compound  symmetry  theory  remark  formation energy per atom [eV/atom]
ZrTaC  R3m, rhombohedral  DFT-HSE06  -  -0.65
KAcTe$_{2}$  P6$_{3}$/mmc, hexagonal  DFT-PBEsol  -  -1.44
Ga2ZnGeN4  I-4  DFT (LDA)  -  -0.67
Ti$_{3}$Pt$_{5}$  P4/mmm, tetragonal  r²SCAN+SOC  doubtful: it includes the strain energy of another functional's geometry  -0.95
CaHAs  Pnma, orthorhombic  DFT-PBEsol  -  -0.70
Rb$_{2}$TeCl$_{2}$Br$_{4}$  I4/m, tetragonal  DFT-PBEsol  -  -1.25
LaZrPd$_{2}$  P4/mmm, tetragonal  BEEF-vdW  -  -0.65
MnFe$_{2}$In  Fm$\bar{3}$m, cubic  SevenNet-0 (machine-learned potential)  -  0.24
Li$_{2}$PbGeSe$_{4}$  I$\bar{4}$2m, tetragonal  DFT-PBEsol  -  -0.72
ZrCoNiSi$_{2}$  I$\bar{4}$m2, tetragonal  PET-OMat-S (machine-learned potential)  -  -0.79
LaNiZnSi  R3m, rhombohedral  DFT-r2SCAN  -  -0.54
YZrO$_{2}$  P4/mmm, tetragonal  DFT (LDA)  -  -3.01